Computed values

- bare Ru(0001), surface Ru atom (bonded to 9 Ru, and to Al of the adsorbate; level with the adsorbate-free surface's top heavy atom) beside intact adsorbed AlCl3, coverage 0.99 per nm²: r2SCAN+rVV10 (remark: at best metastable, as a reacted form is lower) lower end of the Ru–Ru bond-length range 2.58 Å, longest Ru–Ru bond length 2.76 Å, Ru–Al(ads) bond length 2.49 Å